When Mn2PtNi6 (C2/m) is calculated with r2SCAN meta-GGA, the lattice constant a is 8.067 Å, the lattice constant b is 3.646 Å, the lattice constant c is 7.639 Å, the density is 10.24 g/cm³, the mean distance to the nearest neighbour is 2.475 Å and the β of the conventional cell is 108.5 °.